Simulation summary

A (1 1 0)-oriented surface of rock-salt calcium oxide (t_film = 10.2 Å) was studied in PBE, where its EA equals 1.44 eV. Measurements on CaO (Fm-3m) find an electron affinity of 0.8 eV (approximate).
The (100) surface of monoclinic AlNbO4 (C2/m) (11.6 Å film) was studied in PBE, where its EA equals 4.32 eV.
A sheet of Hf2TiSe6 (C2/m) (2 layers) was studied in optB88-vdW, where its EA equals 5.51 eV.
Within PBEsol, the point defect Si_P in a sheet of phosphorus (1-in-32 replacement) is found to have an EA of 4.98 eV.
Within PBEsol, the (110) surface of C (Fd-3m) (11.4 Å film, hydrogen-capped) is found to have an EA of 0.99 eV.
A sheet of Hf3S5Te was studied in RPBE (remark: doubtful), where its EA equals 4.80 eV.
A (1 0 0)-oriented surface of alpha-cristobalite silica (t_film = 7.4 Å) was studied in LDA, where its EA equals 2.63 eV. Experiment gives SiO2 (amorphous) an electron affinity of 0.9 eV (298 K).
A (1 1 0)-oriented surface of ordered In0.5Al0.5N (I-42d, no. 122) (t_film = 8.3 Å) was studied in LDA, where its EA equals 4.66 eV.
The (11-20) surface of Al2AsP (P3m1) (9.8 Å film) was studied in HSE06@PBE, where its EA equals 3.61 eV.
A (11-20)-oriented surface of In2CO (P3m1, no. 156) (t_film = 7.4 Å) was studied in revPBE+D3(BJ), where its EA equals 4.74 eV.
A (0 1 0)-oriented surface of ordered Sn0.5Si0.5O2 (Cmmm, no. 65) (t_film = 13.0 Å) was studied in HSE06@PBE, where its EA equals 5.54 eV.
A sheet of Bi3SbSe3Te3 (Pm, no. 6) (2-layer stack) was studied in PBE0@PBE (remark: doubtful), where its EA equals 4.56 eV.
Within rev-vdW-DF2, a sheet of ordered Sn0.5Ge0.5S0.5Se0.5 (Pmc2_1, no. 26) (1-layer slab) (remark: doubtful) is found to have an EA of 4.01 eV.
Within HSE06+D3(BJ), a (1 1 0)-oriented surface of zinc-blende tin carbide (H-terminated 7.1 Å slab) is found to have an EA of 2.12 eV.
Within PBEsol, a (11-20)-oriented surface of alpha-lithium aluminate (t_film = 8.5 Å) is found to have an EA of 2.40 eV.
A (11-20)-oriented surface of MgCd2Te3 (P3m1, no. 156) (t_film = 7.0 Å) was studied in PBE, where its EA equals 3.66 eV.
Within r2SCAN, the (001) surface of BiS2 (C2/m) (22.0 Å film) is found to have an EA of 3.73 eV.
Within r2SCAN, a (1 1 0)-oriented surface of YScN2 (P4/mmm, no. 123) (t_film = 9.4 Å) is found to have an EA of 2.78 eV.
A sheet of ordered Mo0.25W0.75S2 was studied in HSE06@PBE, where its EA equals 3.54 eV.
A (11-20)-oriented surface of ordered CuAl0.5Ga0.5O2 (P-3m1, no. 164) (t_film = 7.4 Å) was studied in PBE, where its EA equals 3.86 eV.
A (11-20)-oriented surface of ordered AlAs0.25Sb0.75 (R3m, no. 160) (t_film = 8.5 Å) was studied in PBEsol, where its EA equals 4.26 eV.
Within HSE06, a (11-20)-oriented surface of ordered Hg0.5Zn0.5Se0.5Te0.5 (P3m1, no. 156) (t_film = 8.6 Å) is found to have an EA of 4.01 eV.
The (0001) surface of SnO2 (P3221) (8.4 Å film) was studied in r2SCAN+rVV10, where its EA equals 5.27 eV. In the lab, SnO2 (P42/mnm) shows an electron affinity of 4.8 eV.
A (0 0 1)-oriented surface of indium(I) chloride (Cmcm, no. 63) (t_film = 11.3 Å) was studied in HSE06@PBE, where its EA equals 3.10 eV.
Within LDA, the (0001) surface of In2S3 (R-3c) (8.8 Å film) is found to have an EA of 5.33 eV.
Within PBEsol, the (100) surface of GeSiO4 (Cmmm) (12.1 Å film) is found to have an EA of 5.23 eV.
A (1 1 0)-oriented surface of cubic aluminum arsenide (t_film = 6.1 Å) was studied in PBE, where its EA equals 5.02 eV. In experiments on AlAs (zincblende, F-43m), the electron affinity is 3.5 eV (298 K).
The (11-20) surface of GaAlSb2 (R3m) (4.4 Å film) was studied in HSE06, where its EA equals 3.58 eV.
The (11-20) surface of ScAlN2 (P3m1) (8.3 Å film) was studied in revPBE, where its EA equals 1.59 eV.
A (1 0 0)-oriented surface of zirconium silicate (I-4m2, no. 119) (t_film = 5.6 Å) was studied in PBEsol, where its EA equals 2.68 eV.
Within PBEsol, a (0 1 0)-oriented surface of Rh2O3(II)-type indium oxide (t_film = 5.5 Å) is found to have an EA of 5.63 eV. Measurements on In2O3 (Ia-3) find an electron affinity of 4.45 eV.
Within optB88-vdW, a sheet of Hg2GeO4 (Fddd, no. 70) (2-layer stack) is found to have an EA of 4.29 eV.